Calculations on orthorhombic germanium selenide (temperature: 600, bands: hse06, carriers: electrons, doping: 19) with r2SCAN's bands fitted to HSE06's (with spin-orbit coupling) yield a band gap of the bands used, in HSE06 with spin-orbit coupling of 1.34 eV.

Calculations on CeBaAs2 (Fd-3m) (temperature: 600, bands: hse06, carriers: holes, doping: 19) with r2SCAN's bands fitted to HSE06's (with spin-orbit coupling) yield a band gap of the bands used, in HSE06 with spin-orbit coupling of 0.94 eV.

With r2SCAN's bands fitted to HSE06's (with spin-orbit coupling), we obtain for CdAsP (I212121) (temperature: 600, bands: hse06, carriers: holes, doping: 19) a band gap of the bands used, in HSE06 with spin-orbit coupling of 1.16 eV.

With r2SCAN's bands fitted to HSE06's (with spin-orbit coupling), we obtain for GaInCuAgTe4 (I-4) (temperature: 900, bands: hse06, carriers: holes, doping: 19) a band gap of the bands used, in HSE06 with spin-orbit coupling of 0.90 eV.

Calculations on SnPbS2 (Pmc21) (temperature: 600, bands: hse06, carriers: electrons, doping: 19) with r2SCAN's bands fitted to HSE06's (with spin-orbit coupling) yield a band gap of the bands used, in HSE06 with spin-orbit coupling of 0.81 eV.

With r2SCAN's bands fitted to HSE06's (with spin-orbit coupling), we obtain for Ag2GeTe3 (Cmc21) (temperature: 600, bands: hse06, carriers: holes, doping: 19) a band gap of the bands used, in HSE06 with spin-orbit coupling of 0.44 eV.

Calculations on AlInHgSe4 (I-4) with r2SCAN's bands fitted to HSE06's (with spin-orbit coupling) yield a band gap of the bands used, in HSE06 with spin-orbit coupling of 1.78 eV.

With r2SCAN's bands fitted to HSE06's (with spin-orbit coupling), we obtain for HgS (mercury sulfide) (C2/c) (temperature: 600, bands: hse06, carriers: electrons, doping: 19) a band gap of the bands used, in HSE06 with spin-orbit coupling of 2.55 eV.